cubic SrHfO3 [Pm-3m], (110) surface, ending in half a plane of O over SrHfO, from the bulk band edges | DFT-r2SCAN | E_vac − E_CBM 1.9 eV